Computed values

Within transition-state theory on optB88-vdW//r2SCAN+rVV10, the reaction O-H* + Hf(NMe2)4 → O-Hf(NMe2)3* + HNMe2 (Hf(NMe2)4 = tetrakis(dimethylamido)hafnium) at a full inhibitor layer of octylphosphonic acid (bound by OctPO3H2 + OH* → PC8H17O3* + H* + H2O; 5.0 per nm²) on OH-terminated amorphous HfO₂ (6.7 OH nm⁻²) (1.19 nm² periodic slab, gas held at 10 Pa) (remark: not checked against measurements; from a constrained structure, not a true saddle; one patch of a glass that a learned potential made; the final products' energy is unknown; the reference layer relaxed to a lower form; with estimated vibrations) is found to have a log10 of the net rate per site in s⁻¹, ignoring competing reactions (150 °C) of -190.6, a log10 of the net rate per site in s⁻¹, ignoring competing reactions (250 °C) of -155.2 and a log10 of the net rate per site in s⁻¹, ignoring competing reactions (350 °C) of -131.2.